{"compound": "CsCdTlF₄", "space_group": "I4mm, No. 107", "method": "r²SCAN+D3(BJ)", "electron effective mass m* [m_e]": 0.58}
{"compound": "NaCeS₂", "space_group": "R3̄m, No. 166", "method": "DFT-LDA", "maximum atom-resolved spin moment [Bohr magnetons]": 0.818}
{"compound": "Nb8Cu3Ag", "space_group": "I4mm", "method": "DFT (PBEsol)", "ΔE_f [eV per atom]": 0.1}
{"compound": "Cs₃KAg₂Sb₂", "space_group": "Pm, No. 6", "method": "PET-OMat-S+D3(BJ) (machine-learned potential)", "atomic volume [Å³/atom]": 39}
{"compound": "TaNiSi", "space_group": "F4̄3m, No. 216", "system": "at 10 GPa", "method": "LAK", "atomic volume [Å³/atom]": 15}
{"compound": "CuInSi2O6", "space_group": "R32", "method": "RPA@r²SCAN", "ΔE_f [eV per atom]": -2.0}
{"compound": "Cd₂BeSSe₂", "space_group": "P3m1, No. 156", "method": "MACE-MPA-0 (machine-learned potential)", "minimum optical phonon frequency ω_min at the Γ point (imaginary modes negative) [cm^-1]": 28.06}
{"compound": "ordered In₀.₄Al₀.₆P", "space_group": "I4̄m2, No. 119", "system": "at 1 GPa", "method": "HSE06 hybrid DFT", "calculated bandgap [eV]": 2.0}
{"compound": "LiHTe", "space_group": "P2₁/m, No. 11", "method": "r2SCAN meta-GGA", "remark": "doubtful: it relaxed to a cell whose proportions differ from the given one's by over 8%; without LO-TO splitting", "highest optical phonon frequency at Γ [cm^-1]": 2116}
{"compound": "MgIr₂In", "space_group": "Fm3̄m, No. 225", "method": "r2SCAN meta-GGA", "ΔE_f [eV per atom]": -0.3}
{"compound": "SrS4", "space_group": "C2/c", "method": "DFT (PBEsol)", "mean density of states in a window of roughly ±0.2 eV centred on E_F [states/eV per atom]": 0.497, "polycrystalline shear modulus in the Voigt-Reuss-Hill approximation [GPa]": 8.70, "VRH-averaged elastic modulus E [GPa]": 23.93, "ν (Hill average)": 0.376, "longitudinal sound velocity v_l (polycrystalline) [km s⁻¹]": 3.611, "transverse elastic wave velocity in the polycrystal [km s⁻¹]": 1.611}
{"compound": "Hf₄AuZnN₂", "space_group": "P6̄m2, No. 187", "method": "PET-MAD-S 1.6 (machine-learned potential)", "polycrystalline shear modulus in the Voigt-Reuss-Hill approximation [GPa]": 81.23, "VRH-averaged elastic modulus E [GPa]": 206.0, "second-order elastic constant C11 [GPa]": 269.6, "second-order elastic constant C12 [GPa]": 79.69, "second-order elastic constant C13 [GPa]": 100.3, "second-order elastic constant C33 [GPa]": 233.2}
{"compound": "Ba₂AgN", "space_group": "R3m, No. 160", "method": "HSE06 hybrid DFT", "calculated minimum direct band gap [eV]": 1.102}
{"compound": "Ag₂ZnSnTe₄", "space_group": "I4̄, No. 82", "method": "HSEsol", "electron effective mass m* [m_e]": 0.09}
{"compound": "PoGa₂Te₄", "space_group": "I4/m, No. 87", "method": "LDA+SOC", "calculated minimum direct band gap [eV]": 1.017}
{"compound": "Bi4SeTe5", "space_group": "R-3m", "system": "+1.6% uniaxial strain along [1-100], other dimensions held", "method": "r²SCAN+rVV10", "remark": "without LO-TO splitting", "highest optical phonon frequency at Γ [cm^-1]": 150}